Simulation summary

Task: estimate the PBEsol result for the band of the rock of CH3 bonded to Si (mixed with the antisymmetric Si-C stretch of CH3 bonded to Si; the 2nd highest in wavenumber of 3 such; 2 modes per cell) at the reacting site before the step Cl* + SiMe3* → SiMe3Cl (earlier: SiMe3Cl dissociates at its bond to Cl) on bare Ir(111) (1.0 nm² cell) (remark: such values missed their lab check in r2SCAN+rVV10).
Answer: intensity-weighted average harmonic wavenumber 705 1/cm